| Formula | Space group | Case | Functional | Remark | Result |
|---|---|---|---|---|---|
| 3C-silicon carbide | F-43m | (B_{C}–B_{C}) defect complex, 3C polytype, charge -1, spin 1/2, about C2v symmetry, nucleus: Si with 3 C at 1.89 to 1.90 Å and 1 B at 1.92 Å, 1.92 Å from the atom with the most spin, mean of 4 alike | PBEsol on HSE06 geometries | - | N↑ − N↓ in the atom's Voronoi cell 0.004 electrons |
| bulk diffusion of Ar in Ru | - | - | DFT (PBEsol) | the same calculation in r2SCAN missed its lab check | energy of substitutional Ar relative to the lowest-energy Ar configuration there 0.00 eV; ΔE(Ar_Ru–V_Ru) vs. the lowest-energy Ar configuration there 0.90 eV |
| cubic silicon (Si) | Fd-3m | H interstitial at the perfect 60° dislocation, Burgers vector 1/2⟨110⟩, line along ⟨110⟩, glide plane (111), core structure: glide set, with a 5/7 ring and its core atoms paired along the line, one defect per 15.4 Å of line | r2SCAN meta-GGA | not checked against measurements | +1/-1 charge-state transition energy in the bulk crystal, away from the dislocation, referenced to the bulk valence band edge 0.56 eV |
| Zn at the symmetric Σ9 (114)[1-10] tilt GB in W (bcc) | - | substitutional solute on the W site, 2.35 atoms nm⁻² | r2SCAN + Landauer transport | this method missed its lab check on pure metals' clean boundaries; may not be converged | impurity-induced excess boundary resistance (resistance × area) -0.020 fΩ m²; resistance–area product (RA) 1.30 fΩ m²; mean electron reflectance 53.1 %; area-normalized Landauer conductance 0.4074 ×10¹⁵ S/m² |